Simulation summary

Within ωB97M-V/SMD//B3LYP-D4 with no outer waters, [Ge(C$_2$H$_4$O$_2$)(OH)(H$_2$O)]⁺(aq) (distorted trigonal pyramidal, singlet, ligand bound by 1 carboxyl O, protonated at carboxyl O; ligand, in any protonation state: acetate) is found to have a Ge charge in Knizia's intrinsic atomic orbital scheme of 1.00 e, an IAO-based charge of coordinated acetate of 0.16 e, an OH ligand charge (IAO) of -0.40 e, a net charge of the inner-sphere water molecule in the intrinsic atomic orbital basis of 0.25 e and an intrinsic atomic orbital (IAO) charge of the most positive hydrogen of 0.453 e.